DFT results

At the optB88-vdW//rev-vdW-DF2 level, the elementary step CH₂C* → CHC* + H* over the silicon-terminated (021) facet of C49-phase TiSi₂ (axis convention a < c < b) (remark: not checked against measurements) shows a reaction energy for separately adsorbed reactants and products of 0.04 eV. At the optB88-vdW//rev-vdW-DF2 level, the reaction CO* → C* + O* on Al-terminated γ-TiAl(110) (remark: not checked against measurements) shows a reaction energy for separately adsorbed reactants and products of -2.11 eV. According to rev-vdW-DF2, the reaction Ti(NH2)Br* → TiBr* + NH2* on N/Ti-terminated TiN(100) (remark: this method puts whole depositions too far uphill) has a reaction energy for separately adsorbed reactants and products of 1.94 eV. According to RPBE//rev-vdW-DF2, the decomposition of chemisorbed or physisorbed BBB to surface-bound B2 and B on Al/Sc-terminated Al₃Sc(111) (remark: not checked against measurements; the surface itself rearranges; an adsorbed atom has sunk below the surface) has a reaction energy for separately adsorbed reactants and products of -0.75 eV. At the ωB97M-V//r2SCAN+rVV10 with a CCSD(T) cluster correction level, the reaction H* + H* → H2(g) (recombinative desorption; both atoms leave one Ge atom) with both atoms from the first of two neighbouring top atoms that aren't dimerised (GeH-H and GeH-H) on H/Ge(001)-(2×1) with ε∥ = −1.5% (lateral cell area of 2.48 nm²) (remark: not checked against measurements) shows an E_rxn to fully separated products of 1.12 eV and a surface reaction energy excluding product desorption of 1.24 eV. At the r2SCAN on r2SCAN+rVV10 geometries level, the reaction Si-O + CH3OH → Si-OCH3 + H-O of one molecule with one Si-O bond in SiO₂ in the amorphous state (one representative site, d(Si–O) = 1.61 Å, ∠Si–O–Si = 158°, attacked Si bound to 4 O, leaving O to 2 Si) (remark: the same calculation in r2SCAN+rVV10 missed its lab check on reaction energies; a learned potential made the glass) shows a product-state energy with the free molecule plus empty glass as the zero of energy (negative = more stable) of 0.78 eV. According to RPBE//rev-vdW-DF2, dissociation of adsorbed WO₂Cl₂ into WOCl₂* and O* on Si-terminated t-WSi₂(112) (tetragonal) (remark: this method puts whole depositions too far uphill; the surface itself rearranges) has a reaction energy for separately adsorbed reactants and products of 0.36 eV. According to r2SCAN+rVV10, the reaction Ca-O + H2O → Ca-OH + H-O of one molecule with one Ca-O bond in CaMgSi₂O₆ in the amorphous state (at one 2.56 Å bond picked as typical, with the attacked Ca bonded to 7 O, and the leaving O to 1 Si, 1 Mg and 2 Ca at angles of 92°, 93° and 96° to the bond) (remark: this method missed its lab check on reaction energies; a learned potential made the glass; other bonds change too; the search is unsure in glasses with a metal; the molecule falls apart with no barrier) has a product-state energy with the free molecule plus empty glass as the zero of energy (negative = more stable) of 0.17 eV.